Relaxed structures from a DFT study of Bi at the coincidence interface of Mo(110) with O-terminated α-quartz SiO2(0001)

They can include metastable forms and reference structures, such as a clean host or a free molecule. Learned potentials proposed many of the starting structures, and made any amorphous part.

A periodic cell (BiMo100O72Si30), relaxed in r2SCAN with the first 35 atoms held:
203
Lattice="-5.4572 7.7176 0 -11.8239 -5.1451 0 0.0711 -0.8247 23.7967" pbc="T T T"
Mo -11.497 -1.322 0.016
Mo -6.066 6.372 0.036
Mo -10.755 -3.882 0.142
Mo -14.227 -1.244 0.085
Mo -3.311 -1.147 0.101
Mo -9.755 1.146 0.109
Mo -10.728 4.047 0.104
Mo -8.928 -1.288 0.152
Mo -15.163 1.236 0.177
Mo -4.249 1.394 0.173
Mo -5.194 3.97 0.153
Si -12.531 -2.792 21.05
Si -7.523 -2.19 21.165
Si -2.848 -1.933 21.163
Si -14.877 1.474 21.179
Si -10.098 1.715 21.177
Si -5.642 1.717 21.191
O -11.284 -2.181 21.86
O -13.486 1.748 22.001
O -7.02 1.66 22.048
O -8.462 -3.113 22.134
O -4.182 -2.129 22.053
O -1.855 1.932 22.136
O -6.837 -1.115 22.19
O -10.925 0.724 22.181
O -9.459 2.805 22.216
O -1.784 -1.354 22.317
O -4.506 1.902 22.337
O -16.039 1.476 22.351
Mo -13.236 3.101 23.634
Mo -7.103 0.399 23.694
Mo -1.542 0.508 23.728
Mo -12.432 0.595 23.664
Mo -7.851 2.904 23.659
Mo -5.852 -2.061 23.792
Mo -11.577 2.621 2.146
Mo -11.571 -5.101 2.206
Mo -9.715 -2.563 2.228
Mo -12.457 -2.538 2.249
Mo -13.312 0.017 2.231
Mo -10.656 0.048 2.246
Mo -7.885 -0.004 2.247
Mo -5.197 0.039 2.203
Mo -14.239 2.587 2.197
Mo -8.789 2.595 2.154
Mo -6.114 2.617 2.203
Mo -3.327 2.596 2.223
Mo -9.708 5.16 2.21
Mo -7.01 5.185 2.202
Mo -7.013 -2.51 2.251
Mo -2.418 0.031 2.278
Mo -4.246 5.176 2.257
Mo -6.067 -1.269 4.449
Mo -3.351 -1.247 4.445
Mo -9.731 1.323 4.44
Mo -6.992 1.314 4.442
Mo -10.609 3.883 4.434
Mo -7.905 3.881 4.44
Mo -5.164 3.877 4.448
Mo -10.611 -3.835 4.468
Mo -14.253 -1.253 4.46
Mo -11.528 -1.271 4.486
Mo -8.819 -1.239 4.463
Mo -15.158 1.321 4.458
Mo -12.432 1.323 4.464
Mo -4.257 1.316 4.458
Mo -1.522 1.319 4.459
Mo -13.338 3.887 4.453
Mo -6.065 6.445 4.465
Mo -11.517 -5.092 6.67
Mo -12.421 -2.533 6.683
Mo -9.697 -2.545 6.705
Mo -6.982 -2.54 6.658
Mo -13.328 0.028 6.687
Mo -10.615 0.038 6.706
Mo -7.901 0.036 6.676
Mo -5.153 0.038 6.668
Mo -2.414 0.034 6.672
Mo -14.251 2.609 6.688
Mo -11.528 2.608 6.696
Mo -8.797 2.608 6.669
Mo -6.066 2.606 6.655
Mo -3.324 2.605 6.679
Mo -9.699 5.169 6.662
Mo -6.967 5.183 6.654
Mo -4.229 5.174 6.673
Mo -6.045 6.463 8.837
Mo -10.588 -3.829 8.922
Mo -14.254 -1.271 8.912
Mo -6.052 -1.256 8.861
Mo -8.814 -1.234 8.9
Mo -3.32 -1.246 8.894
Mo -15.153 1.327 8.868
Mo -12.442 1.321 8.896
Mo -6.987 1.34 8.881
Mo -4.203 1.292 8.877
Mo -10.581 3.939 8.892
Mo -7.86 3.875 8.892
Mo -5.122 3.904 8.891
Mo -11.535 -1.293 9.03
Mo -9.732 1.308 8.975
Mo -1.49 1.318 9.007
Mo -13.348 3.896 8.956
Mo -6.948 5.296 10.926
Mo -11.433 -5.153 11.037
Mo -7.832 -0.006 10.971
Mo -5.225 0.041 10.952
Mo -13.43 0.057 10.98
Mo -5.919 2.477 11.011
Mo -7.096 -2.422 11.125
Mo -9.495 5.249 11.074
Mo -4.261 5.207 11.105
Mo -9.619 -2.532 11.217
Mo -10.765 -0.233 11.186
Mo -2.226 0.108 11.181
Mo -3.455 2.521 11.186
Mo -14.221 2.573 11.24
Mo -8.51 2.863 11.226
Bi -11.275 2.564 11.275
O -10.301 -4.086 12.518
O -14.715 -0.97 12.492
O -4.371 -0.925 12.609
O -8.845 0.79 12.554
O -5.762 5.043 12.661
O -12.403 -0.07 12.759
O -0.695 0.116 12.8
O -3.049 1.294 12.816
O -7.08 2.787 12.77
O -10.092 -1.397 12.902
O -6.535 -2.884 12.975
O -13.383 2.55 13.133
Si -13.57 -0.728 13.682
Si -9.28 -0.248 13.746
Si -3.788 0.142 13.706
Si -6.41 3.962 13.678
Si -11.261 -4.687 13.774
Si -12.489 3.621 13.936
O -13.071 -2.109 14.303
O -15.912 1.767 14.334
O -8.033 -0.853 14.57
O -2.689 -0.562 14.642
O -11.147 2.971 14.625
O -5.261 3.271 14.574
O -4.963 0.686 14.662
O -7.511 4.609 14.651
O -10.27 0.485 14.779
O -14.168 0.04 14.956
O -11.571 -3.885 15.139
O -7.934 -3.458 15.122
Si -5.431 1.967 15.516
Si -8.066 5.824 15.539
Si -15.231 1.058 15.607
Si -10.659 1.802 15.623
Si -12.57 -2.739 15.693
Si -7.897 -1.973 15.738
O -6.949 1.748 15.99
O -4.063 -2.321 16.06
O -4.606 5.485 16.423
O -9.41 2.25 16.549
O -6.552 -1.754 16.578
O -11.864 1.403 16.599
O -1.99 1.852 16.559
O -9.161 -1.845 16.696
O -11.769 -1.732 16.674
O -14.425 1.966 16.68
O -4.564 2.234 16.833
O -7.117 6.167 16.788
Si -5.112 -1.991 17.23
Si -7.983 1.909 17.216
Si -5.685 6.023 17.499
Si -10.46 -1.83 17.618
Si -13.076 1.807 17.565
Si -3.155 2.333 17.581
O -4.696 -0.617 17.966
O -11.575 -5.425 18.073
O -14.769 -1.308 18.111
O -7.984 0.533 18.075
O -7.559 3.118 18.202
O -12.779 3.202 18.336
O -10.534 4.508 18.294
O -10.464 -3.155 18.515
O -10.309 -0.554 18.605
O -13.179 0.645 18.674
O -5.832 5.027 18.745
O -3.231 1.374 18.869
Si -10.973 -4.488 19.226
Si -8.864 -0.169 19.243
Si -13.96 -0.6 19.315
Si -4.082 0.072 19.279
Si -11.525 3.665 19.252
Si -6.736 3.863 19.372
O -8.209 -1.501 19.873
O -10.86 2.357 19.91
O -12.99 -1.699 19.958
O -3 -0.881 19.978
O -15.193 2.562 20.032
O -5.682 2.919 20.131
O -12.144 -4.16 20.28
O -5.286 0.402 20.312
O -6.416 -3.142 20.516
O -14.901 0.003 20.489
O -8.952 0.847 20.473
O -7.758 4.426 20.491

A periodic cell (BiMo100O72Si30), relaxed in r2SCAN with the first 35 atoms held:
203
Lattice="-5.4572 7.7176 0 -11.8239 -5.1451 0 0.0711 -0.8247 23.7967" pbc="T T T"
Mo -11.497 -1.322 0.016
Mo -6.066 6.372 0.036
Mo -10.755 -3.882 0.142
Mo -14.227 -1.244 0.085
Mo -3.311 -1.147 0.101
Mo -9.755 1.146 0.109
Mo -10.728 4.047 0.104
Mo -8.928 -1.288 0.152
Mo -15.163 1.236 0.177
Mo -4.249 1.394 0.173
Mo -5.194 3.97 0.153
Si -12.531 -2.792 21.05
Si -7.523 -2.19 21.165
Si -2.848 -1.933 21.163
Si -14.877 1.474 21.179
Si -10.098 1.715 21.177
Si -5.642 1.717 21.191
O -11.284 -2.181 21.86
O -13.486 1.748 22.001
O -7.02 1.66 22.048
O -8.462 -3.113 22.134
O -4.182 -2.129 22.053
O -1.855 1.932 22.136
O -6.837 -1.115 22.19
O -10.925 0.724 22.181
O -9.459 2.805 22.216
O -1.784 -1.354 22.317
O -4.506 1.902 22.337
O -16.039 1.476 22.351
Mo -13.236 3.101 23.634
Mo -7.103 0.399 23.694
Mo -1.542 0.508 23.728
Mo -12.432 0.595 23.664
Mo -7.851 2.904 23.659
Mo -5.852 -2.061 23.792
Mo -11.589 2.617 2.143
Mo -8.8 2.589 2.149
Mo -11.583 -5.108 2.208
Mo -9.726 -2.569 2.224
Mo -7.026 -2.513 2.246
Mo -13.324 0.013 2.228
Mo -10.671 0.041 2.241
Mo -7.896 -0.007 2.246
Mo -5.209 0.034 2.203
Mo -14.252 2.583 2.199
Mo -6.124 2.615 2.2
Mo -3.34 2.593 2.222
Mo -9.718 5.159 2.212
Mo -7.022 5.18 2.204
Mo -12.47 -2.543 2.252
Mo -2.429 0.028 2.278
Mo -4.255 5.174 2.261
Mo -6.09 -1.278 4.442
Mo -9.748 1.317 4.436
Mo -7.016 1.311 4.44
Mo -10.635 3.87 4.423
Mo -7.924 3.881 4.438
Mo -10.636 -3.842 4.473
Mo -14.271 -1.256 4.48
Mo -11.545 -1.279 4.474
Mo -3.376 -1.26 4.452
Mo -8.841 -1.25 4.462
Mo -15.183 1.312 4.458
Mo -12.456 1.314 4.457
Mo -4.281 1.31 4.462
Mo -1.548 1.309 4.458
Mo -13.362 3.879 4.454
Mo -5.189 3.873 4.451
Mo -6.091 6.442 4.471
Mo -11.541 -5.118 6.673
Mo -12.452 -2.552 6.695
Mo -9.738 -2.564 6.704
Mo -7.009 -2.563 6.663
Mo -13.366 0.004 6.683
Mo -10.659 0.02 6.695
Mo -7.926 0.008 6.659
Mo -5.197 0.029 6.658
Mo -2.445 0.03 6.678
Mo -14.289 2.589 6.689
Mo -11.561 2.589 6.689
Mo -8.842 2.597 6.665
Mo -6.107 2.598 6.662
Mo -3.376 2.597 6.669
Mo -9.746 5.16 6.664
Mo -7.001 5.167 6.661
Mo -4.277 5.163 6.695
Mo -3.406 -1.32 8.847
Mo -1.519 1.368 8.828
Mo -14.294 -1.277 8.934
Mo -6.105 -1.298 8.883
Mo -8.875 -1.24 8.899
Mo -15.178 1.29 8.894
Mo -12.463 1.306 8.901
Mo -9.73 1.296 8.915
Mo -7.043 1.331 8.87
Mo -4.278 1.295 8.865
Mo -13.385 3.859 8.949
Mo -10.637 3.857 8.946
Mo -7.951 3.873 8.908
Mo -5.173 3.88 8.905
Mo -6.096 6.452 8.898
Mo -10.615 -3.834 8.965
Mo -11.567 -1.265 9.039
Mo -7.017 5.162 10.913
Mo -7.89 0.019 10.955
Mo -5.321 0.01 10.967
Mo -11.513 2.454 10.983
Mo -6.056 2.482 11.02
Mo -11.336 -5.208 11.135
Mo -7.122 -2.441 11.056
Mo -13.44 0.045 11.059
Bi -2.33 0.059 11.137
Mo -4.297 5.176 11.149
Mo -9.563 -2.481 11.244
Mo -10.833 -0.053 11.232
Mo -14.239 2.56 11.181
Mo -8.845 2.717 11.233
Mo -9.752 5.094 11.225
Mo -3.649 2.497 11.325
O -14.701 -0.945 12.517
O -10.03 -4.027 12.594
O -8.937 0.834 12.566
O -5.925 -2.932 12.713
O -4.524 -0.768 12.683
O -12.748 2.638 12.726
O -7.246 2.862 12.716
O -5.8 5.023 12.679
O -10.154 -1.348 12.884
O -12.437 -0.035 12.865
O -0.371 0.058 12.985
O -3.432 1.647 13.172
Si -13.568 -0.806 13.742
Si -9.289 -0.256 13.742
Si -11.989 3.665 13.732
Si -6.505 3.961 13.674
Si -3.946 0.264 13.818
Si -10.95 -4.644 13.873
O -12.968 -2.194 14.258
O -15.448 1.894 14.386
O -7.986 -0.889 14.461
O -2.757 -0.489 14.618
O -10.797 2.942 14.56
O -5.384 3.223 14.557
O -7.576 4.667 14.635
O -7.583 -3.44 14.799
O -10.182 0.415 14.896
O -5.111 0.588 14.895
O -14.186 -0.155 15.085
O -11.412 -3.9 15.237
Si -8.118 5.897 15.51
Si -7.816 -2.047 15.591
Si -5.495 1.986 15.583
Si -12.512 -2.788 15.681
Si -15.157 0.992 15.678
Si -10.58 1.774 15.66
O -4.112 -2.279 16.035
O -7.02 1.846 16.055
O -4.705 5.558 16.304
O -9.159 -2.139 16.454
O -11.935 1.496 16.457
O -1.968 1.853 16.538
O -6.597 -1.763 16.59
O -11.738 -1.743 16.65
O -9.467 2.179 16.75
O -4.561 2.337 16.838
O -7.183 6.214 16.783
O -14.442 1.838 16.854
Si -5.135 -1.946 17.224
Si -7.987 1.918 17.324
Si -10.369 -1.918 17.491
Si -5.732 6.055 17.455
Si -13.017 1.785 17.604
Si -3.128 2.366 17.554
O -4.717 -0.568 17.947
O -11.599 -5.42 18.072
O -14.705 -1.269 18.075
O -7.848 0.532 18.15
O -7.604 3.136 18.297
O -12.735 3.195 18.343
O -10.532 4.571 18.308
O -10.151 -0.594 18.398
O -10.418 -3.173 18.485
O -13.002 0.61 18.706
O -5.824 5.019 18.679
O -3.222 1.395 18.842
Si -10.962 -4.487 19.21
Si -8.815 -0.198 19.223
Si -13.9 -0.586 19.299
Si -4.075 0.094 19.262
Si -11.495 3.691 19.26
Si -6.702 3.886 19.392
O -8.202 -1.539 19.86
O -10.809 2.384 19.898
O -12.981 -1.71 19.958
O -3.015 -0.889 19.965
O -15.19 2.561 20.029
O -5.648 2.938 20.145
O -12.127 -4.149 20.27
O -5.276 0.414 20.304
O -14.869 0.024 20.448
O -6.405 -3.148 20.541
O -9 0.784 20.469
O -7.703 4.443 20.528

A periodic cell (BiMo100O72Si30), relaxed in r2SCAN with the first 35 atoms held:
203
Lattice="-5.4572 7.7176 0 -11.8239 -5.1451 0 0.0711 -0.8247 23.7967" pbc="T T T"
Mo -11.497 -1.322 0.016
Mo -6.066 6.372 0.036
Mo -10.755 -3.882 0.142
Mo -14.227 -1.244 0.085
Mo -3.311 -1.147 0.101
Mo -9.755 1.146 0.109
Mo -10.728 4.047 0.104
Mo -8.928 -1.288 0.152
Mo -15.163 1.236 0.177
Mo -4.249 1.394 0.173
Mo -5.194 3.97 0.153
Si -12.531 -2.792 21.05
Si -7.523 -2.19 21.165
Si -2.848 -1.933 21.163
Si -14.877 1.474 21.179
Si -10.098 1.715 21.177
Si -5.642 1.717 21.191
O -11.284 -2.181 21.86
O -13.486 1.748 22.001
O -7.02 1.66 22.048
O -8.462 -3.113 22.134
O -4.182 -2.129 22.053
O -1.855 1.932 22.136
O -6.837 -1.115 22.19
O -10.925 0.724 22.181
O -9.459 2.805 22.216
O -1.784 -1.354 22.317
O -4.506 1.902 22.337
O -16.039 1.476 22.351
Mo -13.236 3.101 23.634
Mo -7.103 0.399 23.694
Mo -1.542 0.508 23.728
Mo -12.432 0.595 23.664
Mo -7.851 2.904 23.659
Mo -5.852 -2.061 23.792
Mo -11.585 2.617 2.148
Mo -11.582 -5.104 2.211
Mo -9.722 -2.568 2.223
Mo -7.018 -2.511 2.249
Mo -13.322 0.013 2.225
Mo -10.663 0.043 2.244
Mo -5.202 0.037 2.207
Mo -14.246 2.586 2.195
Mo -8.793 2.594 2.152
Mo -6.119 2.617 2.203
Mo -3.335 2.593 2.226
Mo -9.714 5.156 2.213
Mo -7.019 5.183 2.207
Mo -12.467 -2.542 2.253
Mo -7.892 -0.004 2.251
Mo -2.428 0.026 2.276
Mo -4.253 5.174 2.259
Mo -6.079 -1.273 4.448
Mo -10.622 3.878 4.436
Mo -7.919 3.876 4.447
Mo -10.623 -3.845 4.461
Mo -11.539 -1.278 4.467
Mo -8.825 -1.251 4.46
Mo -3.366 -1.252 4.462
Mo -14.273 -1.25 4.469
Mo -15.176 1.312 4.459
Mo -12.448 1.319 4.45
Mo -9.743 1.313 4.45
Mo -7.009 1.307 4.452
Mo -4.269 1.314 4.469
Mo -1.542 1.319 4.464
Mo -13.36 3.887 4.459
Mo -5.187 3.872 4.456
Mo -6.088 6.446 4.47
Mo -12.458 -2.562 6.645
Mo -11.541 -5.111 6.67
Mo -6.988 -2.555 6.671
Mo -9.717 -2.543 6.698
Mo -13.354 0.015 6.677
Mo -10.632 0.039 6.676
Mo -7.898 0.021 6.67
Mo -5.18 0.029 6.683
Mo -2.436 0.023 6.699
Mo -14.264 2.589 6.66
Mo -11.544 2.604 6.68
Mo -8.816 2.611 6.679
Mo -6.093 2.608 6.677
Mo -3.371 2.595 6.68
Mo -9.726 5.168 6.685
Mo -6.993 5.174 6.683
Mo -4.275 5.176 6.677
Mo -10.545 -3.925 8.899
Mo -6.07 -1.273 8.905
Mo -3.354 -1.251 8.922
Mo -14.404 -1.249 8.918
Mo -8.791 -1.242 8.916
Mo -15.18 1.32 8.88
Mo -9.702 1.332 8.911
Mo -4.23 1.28 8.893
Mo -12.473 1.36 8.879
Mo -7 1.351 8.895
Mo -13.342 3.876 8.945
Mo -10.603 3.889 8.944
Mo -5.179 3.909 8.937
Mo -6.083 6.457 8.876
Mo -1.54 1.319 8.997
Mo -7.926 3.898 8.952
Bi -11.638 -1.408 9.285
Mo -6.995 5.326 10.948
Mo -11.478 -5.132 11.035
Mo -7.86 0.021 10.985
Mo -5.187 0.044 10.955
Mo -11.516 2.511 10.97
Mo -13.442 0.177 11.097
Mo -5.957 2.445 11.054
Mo -7.103 -2.38 11.152
Mo -2.267 0.094 11.173
Mo -14.208 2.58 11.195
Mo -3.522 2.552 11.223
Mo -4.276 5.229 11.153
Mo -9.466 -2.463 11.302
Mo -10.599 0.256 11.284
Mo -8.765 2.794 11.326
Mo -9.743 4.958 11.298
O -10.197 -4.128 12.53
O -14.707 -0.97 12.522
O -4.086 -0.826 12.503
O -8.939 0.797 12.634
O -12.709 2.758 12.725
O -7.177 2.856 12.74
O -5.801 5.073 12.684
O -5.854 -2.792 12.833
O -0.634 0.114 12.842
O -2.948 1.384 12.839
O -12.456 0.042 12.897
O -10.119 -1.412 12.953
Si -13.58 -0.754 13.742
Si -3.669 0.21 13.705
Si -6.452 3.98 13.678
Si -11.17 -4.712 13.771
Si -9.284 -0.317 13.808
Si -11.911 3.719 13.759
O -13.021 -2.143 14.296
O -15.759 1.762 14.312
O -7.959 -0.898 14.53
O -10.725 2.93 14.537
O -5.281 3.255 14.516
O -4.923 0.681 14.6
O -2.634 -0.519 14.696
O -7.502 4.63 14.703
O -7.506 -3.459 14.863
O -10.183 0.38 14.944
O -11.504 -3.931 15.145
O -14.213 -0.081 15.062
Si -5.388 1.958 15.47
Si -7.777 -2.071 15.638
Si -15.226 1.027 15.641
Si -8.063 5.852 15.579
Si -12.502 -2.773 15.678
Si -10.518 1.781 15.661
O -4.084 -2.291 16.044
O -6.893 1.725 15.978
O -4.669 5.528 16.41
O -9.118 -2.201 16.498
O -11.862 1.572 16.497
O -11.68 -1.755 16.625
O -6.561 -1.75 16.627
O -1.906 1.836 16.583
O -14.424 1.954 16.7
O -9.335 2.185 16.68
O -4.48 2.242 16.752
O -7.164 6.169 16.872
Si -5.104 -1.981 17.248
Si -7.86 1.907 17.256
Si -10.334 -1.907 17.505
Si -13.046 1.831 17.544
Si -5.7 6.071 17.531
Si -3.1 2.337 17.556
O -11.564 -5.365 18.049
O -4.678 -0.608 17.969
O -14.733 -1.297 18.081
O -7.775 0.562 18.155
O -7.435 3.169 18.169
O -10.519 4.507 18.298
O -10.098 -0.55 18.355
O -12.78 3.212 18.351
O -10.421 -3.116 18.551
O -13.086 0.621 18.609
O -5.783 5.102 18.807
O -3.228 1.392 18.853
Si -10.954 -4.459 19.228
Si -8.773 -0.163 19.207
Si -13.912 -0.587 19.281
Si -4.068 0.089 19.279
Si -11.519 3.672 19.26
Si -6.682 3.906 19.389
O -8.197 -1.511 19.867
O -10.863 2.36 19.914
O -12.971 -1.694 19.951
O -2.993 -0.864 19.989
O -15.191 2.569 20.035
O -5.653 2.945 20.156
O -12.139 -4.153 20.273
O -5.283 0.414 20.3
O -14.861 0.029 20.441
O -8.983 0.829 20.44
O -6.403 -3.133 20.523
O -7.756 4.433 20.476

A periodic cell (BiMo100O72Si30), relaxed in r2SCAN with the first 35 atoms held:
203
Lattice="-5.4572 7.7176 0 -11.8239 -5.1451 0 0.0711 -0.8247 23.7967" pbc="T T T"
Mo -11.497 -1.322 0.016
Mo -6.066 6.372 0.036
Mo -10.755 -3.882 0.142
Mo -14.227 -1.244 0.085
Mo -3.311 -1.147 0.101
Mo -9.755 1.146 0.109
Mo -10.728 4.047 0.104
Mo -8.928 -1.288 0.152
Mo -15.163 1.236 0.177
Mo -4.249 1.394 0.173
Mo -5.194 3.97 0.153
Si -12.531 -2.792 21.05
Si -7.523 -2.19 21.165
Si -2.848 -1.933 21.163
Si -14.877 1.474 21.179
Si -10.098 1.715 21.177
Si -5.642 1.717 21.191
O -11.284 -2.181 21.86
O -13.486 1.748 22.001
O -7.02 1.66 22.048
O -8.462 -3.113 22.134
O -4.182 -2.129 22.053
O -1.855 1.932 22.136
O -6.837 -1.115 22.19
O -10.925 0.724 22.181
O -9.459 2.805 22.216
O -1.784 -1.354 22.317
O -4.506 1.902 22.337
O -16.039 1.476 22.351
Mo -13.236 3.101 23.634
Mo -7.103 0.399 23.694
Mo -1.542 0.508 23.728
Mo -12.432 0.595 23.664
Mo -7.851 2.904 23.659
Mo -5.852 -2.061 23.792
Mo -11.583 2.613 2.139
Mo -11.579 -5.109 2.208
Mo -9.723 -2.569 2.223
Mo -7.017 -2.517 2.248
Mo -13.32 0.01 2.232
Mo -10.662 0.04 2.242
Mo -7.886 -0.009 2.247
Mo -5.199 0.031 2.206
Mo -14.246 2.583 2.196
Mo -8.792 2.589 2.155
Mo -6.116 2.613 2.204
Mo -3.335 2.59 2.224
Mo -9.711 5.152 2.212
Mo -7.016 5.178 2.209
Mo -12.466 -2.549 2.251
Mo -2.425 0.024 2.281
Mo -4.252 5.171 2.263
Mo -6.074 -1.281 4.447
Mo -9.739 1.315 4.434
Mo -7 1.305 4.444
Mo -13.348 3.871 4.443
Mo -10.616 3.87 4.435
Mo -7.909 3.873 4.444
Mo -10.625 -3.848 4.468
Mo -14.264 -1.262 4.472
Mo -11.537 -1.283 4.479
Mo -8.827 -1.254 4.456
Mo -3.359 -1.266 4.461
Mo -15.18 1.307 4.457
Mo -12.446 1.306 4.451
Mo -4.264 1.303 4.473
Mo -1.536 1.309 4.462
Mo -5.177 3.866 4.46
Mo -6.082 6.437 4.477
Mo -11.54 -5.113 6.679
Mo -12.452 -2.559 6.694
Mo -9.721 -2.565 6.682
Mo -6.993 -2.56 6.651
Mo -13.359 0.005 6.674
Mo -10.639 0.013 6.687
Mo -7.907 0.01 6.655
Mo -5.166 0.022 6.664
Mo -2.427 0.006 6.701
Mo -14.267 2.587 6.68
Mo -11.54 2.589 6.681
Mo -8.812 2.584 6.673
Mo -6.094 2.597 6.677
Mo -3.345 2.582 6.697
Mo -9.71 5.153 6.676
Mo -6.988 5.158 6.681
Mo -4.252 5.154 6.683
Mo -6.084 -1.297 8.812
Mo -10.614 -3.829 8.925
Mo -14.277 -1.28 8.939
Mo -8.841 -1.266 8.881
Mo -3.338 -1.256 8.918
Mo -15.179 1.304 8.874
Mo -12.447 1.306 8.885
Mo -9.724 1.278 8.912
Mo -6.989 1.31 8.872
Mo -4.216 1.261 8.867
Mo -13.368 3.857 8.917
Mo -10.635 3.853 8.901
Mo -5.156 3.886 8.911
Mo -6.063 6.446 8.872
Mo -11.542 -1.275 8.992
Mo -1.517 1.311 9.018
Mo -7.944 3.883 8.965
Mo -11.443 -5.149 11.038
Mo -7.806 -0.065 10.953
Mo -5.253 -0.008 11.029
Mo -13.422 0.097 11.017
Mo -11.533 2.464 11.032
Mo -5.954 2.477 10.959
Mo -6.832 5.309 11.033
Mo -7.077 -2.475 11.069
Mo -9.591 -2.494 11.18
Mo -10.834 -0.068 11.235
Mo -2.238 0.072 11.177
Mo -8.932 2.264 11.19
Mo -3.526 2.503 11.19
Mo -14.228 2.572 11.155
Mo -4.295 5.192 11.156
Bi -9.638 5.001 11.45
O -7.197 3.208 12.423
O -10.198 -4.053 12.518
O -14.703 -0.994 12.479
O -10.025 -1.279 12.828
O -12.388 -0.149 12.778
O -0.615 0.178 12.825
O -8.465 0.81 12.755
O -3.026 1.26 12.807
O -12.842 2.525 12.797
O -5.666 5.175 12.851
O -6.498 -2.779 12.983
O -5.095 -0.294 12.97
Si -6.401 3.971 13.643
Si -13.573 -0.791 13.684
Si -11.166 -4.65 13.777
Si -9.168 -0.249 13.776
Si -3.843 0.24 13.802
Si -12.268 3.63 13.848
O -2.783 -0.906 14.242
O -13.076 -2.174 14.291
O -15.679 1.885 14.313
O -5.324 2.994 14.334
O -8.046 -1.002 14.639
O -10.949 3.018 14.598
O -10.207 0.484 14.765
O -7.423 4.429 14.796
O -7.866 -3.643 15.01
O -14.159 -0.009 14.958
O -11.575 -3.928 15.171
O -4.412 0.771 15.213
Si -8.069 5.758 15.446
Si -15.182 1.064 15.601
Si -10.567 1.81 15.606
Si -5.34 2.009 15.619
Si -12.584 -2.772 15.699
Si -7.887 -2.183 15.726
O -6.843 1.636 16.033
O -9.486 5.368 16.073
O -4.65 5.546 16.31
O -11.827 1.471 16.539
O -6.546 -1.944 16.573
O -11.753 -1.757 16.645
O -2.043 1.895 16.559
O -9.322 2.189 16.557
O -7.118 6.331 16.62
O -9.155 -2.137 16.687
O -14.396 1.895 16.742
O -4.624 2.66 16.895
Si -5.093 -2.044 17.233
Si -7.908 1.827 17.232
Si -5.73 6.068 17.402
Si -10.446 -1.897 17.591
Si -13.008 1.813 17.569
Si -3.184 2.446 17.582
O -4.748 -0.649 17.968
O -11.593 -5.427 18.064
O -14.671 -1.224 18.112
O -7.912 0.446 18.077
O -7.535 3.03 18.236
O -12.747 3.227 18.318
O -10.461 4.472 18.315
O -10.255 -0.565 18.491
O -10.542 -3.14 18.586
O -5.915 5.026 18.608
O -13.042 0.673 18.71
O -3.322 1.403 18.801
Si -11.012 -4.509 19.244
Si -8.856 -0.194 19.226
Si -13.87 -0.554 19.327
Si -4.113 0.074 19.256
Si -11.502 3.674 19.257
Si -6.725 3.859 19.351
O -8.255 -1.527 19.892
O -10.886 2.357 19.934
O -12.949 -1.696 19.956
O -3.024 -0.851 19.991
O -15.214 2.551 20.028
O -5.661 2.962 20.161
O -12.179 -4.19 20.306
O -5.315 0.416 20.29
O -8.973 0.848 20.432
O -6.399 -3.108 20.499
O -14.854 0.013 20.481
O -7.75 4.448 20.458
